Calculated properties

## amorphous InGaZnO4 of low density (4.75 g/cm³), In atom (with a share of the trapped electrons; neighbours O at 2.20, 2.21 and 2.22 Å; nearest metal In at 2.81 Å; 2.24 Å from the defect) at an O vacancy (charge 0; the missing O was bonded to 3 In and 1 Ga; nearest metals In at 2.0 Å, Ga at 2.0 Å, In at 2.2 Å, In at 2.5 Å and Zn at 3.5 Å)
HSE06 on r²SCAN geometries results
remark: such values missed their lab check, which had only other elements; a learned potential made the glass
quadrupole coupling C_Q of ¹¹⁵In: -138 MHz
field-gradient asymmetry η: 0.47